Calculated properties

LaOAt (P4/nmm), sheet, 1-layer by r²SCAN+D3(BJ) => cleavage energy 0.27 J/m²
Sb2SeTe2 (P-1), sheet, 2-layer by HSE06+D3 => cleavage energy 0.25 J/m²
MnS6F2 (C2/m), sheet, 2 layers by r²SCAN+D3(BJ) (remark: not the ground state) => cleavage energy 0.41 J/m²
BiIn2SbTe6 (Pm), sheet, 1-layer by r²SCAN+D3(BJ) => cleavage energy 0.32 J/m²
Sr2ZnO2I2 (I4/mmm), sheet, 2-layer by rVV10 => cleavage energy 0.33 J/m²
barium rhodium fluoride BaRh2F12 (P-1), sheet, 1-layer by LDA => cleavage energy 0.47 J/m²
magnesium vanadium iodide Mg2VI6 (P-31m), sheet, 1-layer by r²SCAN+D3(BJ) => cleavage energy 0.20 J/m²
CrPS4 (C2/m), sheet, 2-layer by rev-vdW-DF2 => cleavage energy 0.32 J/m²